Calculated properties

HSE gives the Li_i-Zn_Ga associate in β-gallium oxide (C2/m, No. 12) (charge +1, spin 1/2, on the Ga site with 4 O at a mean 1.84 Å, about C1 symmetry, nucleus: Ga with 6 O at 1.92 to 2.08 Å, 2.01 Å from the atom with the most spin) (remark: the isotropic part lacks core polarization) a principal ⁶⁹Ga hyperfine value (smallest in size) of -49.1 MHz, a principal ⁶⁹Ga hyperfine value (middle in size) of -49.5 MHz and a principal ⁶⁹Ga hyperfine value (largest in size) of -49.9 MHz.

HSE predicts that the Zn_Ga-Be_Ga associate in wurtzite gallium nitride (P63mc, No. 186) (charge -1, spin 1/2, about C1 symmetry, nucleus: Ga with 4 N at 1.94 to 1.95 Å, 1.95 Å from the atom with the most spin) (remark: the isotropic part lacks core polarization) has a principal ⁶⁹Ga hyperfine value (smallest in size) of -100 MHz, a principal ⁶⁹Ga hyperfine value (middle in size) of -101 MHz and a principal ⁶⁹Ga hyperfine value (largest in size) of -104 MHz.

HSE predicts that the N_As-Ga_As associate in zinc blende gallium arsenide (F-43m, No. 216) (charge 0, spin 1, about Cs symmetry, nucleus: Ga with 4 Ga at 2.44 to 2.59 Å, part of the defect and with the most spin) (remark: the ground state is unsure; the isotropic part lacks core polarization) has a principal ⁶⁹Ga hyperfine value (smallest in size) of -43.3 MHz, a principal ⁶⁹Ga hyperfine value (middle in size) of -46.4 MHz and a principal ⁶⁹Ga hyperfine value (largest in size) of -169 MHz.

HSE predicts that the S_Ge-Ga_Ge associate in diamond-cubic germanium (Fd-3m, No. 227) (at the measured lattice, charge 0, spin 1/2, about C3v symmetry, nucleus: Ga with 3 Ge at 2.43 Å and 1 S at 2.52 Å, part of the defect, 4.03 Å from the atom with the most spin) (remark: the cell is far too small for this state; sensitive to the k-mesh; the isotropic part lacks core polarization) has a principal ⁶⁹Ga hyperfine value (smallest in size) of 12.9 MHz, a principal ⁶⁹Ga hyperfine value (middle in size) of 12.9 MHz and a principal ⁶⁹Ga hyperfine value (largest in size) of 20.4 MHz.

HSE gives the Te_P-Si_Ga associate in zinc blende gallium phosphide (charge +1, spin 1/2, about C3v symmetry, nucleus: Ga with 4 P at 2.35 to 2.39 Å, 3.93 Å from the atom with the most spin, mean of 6 alike) (remark: this charge is never the stable one; the isotropic part lacks core polarization) a principal ⁶⁹Ga hyperfine value (smallest in size) of 47.4 MHz, a principal ⁶⁹Ga hyperfine value (middle in size) of 47.5 MHz and a principal ⁶⁹Ga hyperfine value (largest in size) of 59.6 MHz.

HSE gives the Zn_Ga-Sn_Ga associate in monoclinic IGZO (InGaZnO4) (P2/m, No. 10) (Ga and Zn ordered in rows, charge +1, spin 1/2, about C1 symmetry, nucleus: Ga with 5 O at 1.85 to 2.15 Å, 1.94 Å from the atom with the most spin) (remark: the isotropic part lacks core polarization) a principal ⁶⁹Ga hyperfine value (smallest in size) of -68.9 MHz, a principal ⁶⁹Ga hyperfine value (middle in size) of -70.8 MHz and a principal ⁶⁹Ga hyperfine value (largest in size) of -72.8 MHz.